Compound, Symmetry, Case, Method, Remark, Result
Nb3C2N, P6322, -, DFT (PBE), -, density of states N(E) averaged over approximately EF ± 0.4 eV 0.454 states/eV per atom; ΔH_mix relative to NbN (P63/mmc) and NbC (P63/mmc) -9.661 meV atom⁻¹
Si3C2Ge, I-4m2, -, DFT (LDA), -, density of states N(E) averaged over approximately EF ± 0.4 eV 0.195 states/eV per atom
ordered Sr0.5Ca0.5CO3, Pmc21, -, DFT (PBE), doubtful, reciprocal of the direction-averaged inverse hole effective mass 4.162 m_0
shcherbinaite (V2O5), -, "(010) surface, d_slab = 5.8 Å", DFT (PBEsol), -, mean nearest-neighbor separation 1.695 Å; z_max − z_min of the slab's atomic positions 4.382 Å; shortest interatomic distance 1.591 Å
VSe2, -, "Nb on the vanadium site in a sheet, doped with 25% niobium, biaxially strained in-plane by +1.5%", RPBE, not the ground state; doubtful, total spin moment ms of the cell 2.745 μ_B; maximum local spin moment 0.883 μ_B
InBTeF4, F-43m, "(110) surface, 13.6 Å film", PET-MAD-S 1.6 (machine-learned potential), "doubtful: the cells may differ in a second way, such as a distortion that only some of them made, so their differences needn't come from the stated change", E_surf -0.58 J/m²
ordered Ga0.25Al0.75As, R3m, "Si on the Al site (site 1 of 3), 16.7% Si substitution", DFT (PBEsol), -, unit cell dimension a 4.038 Å; lattice parameter c 38.77 Å; ⟨d⟩ from the doped site to its 4 NNs 2.410 Å; volume change per atom -0.280 %
Mn2AlB2 MAB phase, -, "Mo on the Mn site, 25% Mo substitution", DFT (PBEsol), -, density of states N(E) averaged over approximately EF ± 0.4 eV 0.586 states/eV per atom; spin polarization near EF 22.76 %; total spin moment ms of the cell 0.971 μ_B; maximum local spin moment 0.574 μ_B